First-principles data

With r2SCAN, we obtain for a 1H-CaAlSi(11-22) slab (P-6m2, No. 187) a surface formation energy of 0.91 J m⁻².
Calculations on the (510) face of zirconium nitride Zr5N2 (C2/c, No. 15) with r²SCAN+rVV10 yield a surface formation energy of 2.09 J m⁻².
With r2SCAN, we obtain for the (101) face of Ta-Cu-Ga compound TaCuGa2 (I4/mmm, No. 139) a surface formation energy of 1.41 J m⁻².
Calculations on the (21-31) surface of Sc3Si5 (P-62m) with PBEsol yield a surface formation energy of 1.35 J m⁻².
With r2SCAN, we obtain for the (010) face of tin niobium oxide SnNbO4 (Cm, No. 8) a surface formation energy of 0.63 J m⁻².
With r2SCAN, we obtain for the (101) surface of LaGaOS2 (Pbcm) a surface formation energy of 0.69 J m⁻².
With r²SCAN+rVV10, we obtain for a Sc4GeN3(10-12) slab (P63/mmc, No. 194) a surface formation energy of 2.06 J m⁻².
With r2SCAN, we obtain for the (001) surface of Fe5Ni (Cmmm) a surface formation energy of 2.44 J m⁻².
With r²SCAN+rVV10, we obtain for the (100) surface of Sr3Sb4 (Fdd2) (remark: perhaps lowered by a distortion) a surface formation energy of 0.57 J m⁻².
With r2SCAN, we obtain for the (22-1) face of cesium yttrium telluride Cs3YTe3 (C2/m, No. 12) a surface formation energy of 0.17 J m⁻².
Calculations on the (1-32) surface of ZrZn16Ge15As8P24 (P1) with r2SCAN yield a surface formation energy of 0.83 J m⁻².
Calculations on the (101) face of Zr-Ni compound Zr2Ni3 (Fdd2, No. 43) (NM calculation) with r2SCAN yield a surface formation energy of 1.93 J m⁻².